Computed values

OFR2 run on Sc3Zr [C2/m], Lu substituting for Sc (site 1 of 3), 1 in 24 (remark: doubtful: it includes the strain energy of another functional's geometry) finished: substitutional energy = 0.09 eV
HSE06 run on Pb4SSe3 [Imm2], Sb substituting for Pb (site 2 of 3), 1 in 16 (remark: doubtful: it includes the strain energy of another functional's geometry) finished: substitutional energy = 1.67 eV
r2SCAN run on AuSnSb [F-43m], Bi substituting for Sb, 1 in 8 finished: substitutional energy = -0.05 eV
r2SCAN+D3(BJ) run on TaNb2WS8 [R3m], Cl substituting for S (site 5 of 8), 1 in 24 finished: substitutional energy = -0.57 eV
r2SCAN run on As1 Ga2 In5 Sb6 [Cm], Pb-on-Ga substitution (Pb_Ga) (next to 1 As and 3 Sb), substitution level 1/6 (remark: doubtful) finished: substitutional energy = 0.73 eV
MACE-MPA-0 (machine-learned potential) run on Pb5Ge3O11 [P3], Bi substituting for Pb (site 7 of 9), 1 in 15 finished: substitutional energy = 0.14 eV
LAK run on ordered RbSbS₀.₅Se₁.₅ [P1], Cs-on-Rb substitution (Cs_Rb) (next to 1 S and 5 Se), substitution level 1/8 (remark: doubtful: it includes the strain energy of another functional's geometry) finished: substitutional energy = 0.05 eV
LDA run on Ag1 In3 Ir2 Y3 [P31m], Pd-on-Ir substitution (Pd_Ir), substitution level 1/6 (remark: doubtful: it includes the strain energy of another functional's geometry) finished: substitutional energy = -0.64 eV
r2SCAN run on Al1 Sr2 Zn7 [C222], Ba-on-Sr substitution (Ba_Sr), substitution level 1/6 finished: substitutional energy = 0.28 eV
r2SCAN-L run on TaSi4C5 [P3m1], Bi substituting for Ta, 1 in 4 (remark: doubtful: it includes the strain energy of another functional's geometry) finished: substitutional energy = 4.22 eV
r2SCAN+rVV10 run on ε-indium monoselenide, B-on-Se substitution (B_Se) (site 2 of 2), substitution level 1/16 finished: substitutional energy = 4.79 eV
LDA run on UNiSn [F-43m], Zn substituting for Ni, 1 in 8 finished: substitutional energy = 1.23 eV
r2SCAN run on Ag3 Na1 S2 [Fd3̄m], Au-on-Ag substitution (Au_Ag), substitution level 1/12 finished: substitutional energy = 0.10 eV
PBEsol run on Co3 Ru3 Ti1 W1 [P4̄m2], Hf-on-Ti substitution (Hf_Ti), substitution level 1/4 finished: substitutional energy = 0.22 eV
HSE06 run on Au1 Sb1 Se3 Sr1 [P2₁/m], Y-on-Sr substitution (Y_Sr), substitution level 1/4 (remark: doubtful: it includes the strain energy of another functional's geometry) finished: substitutional energy = -0.04 eV
r2SCAN+SOC run on In1 La1 Ni1 [P31m], Mg-on-In substitution (Mg_In), substitution level 1/9 (remark: doubtful: it includes the strain energy of another functional's geometry) finished: substitutional energy = 0.78 eV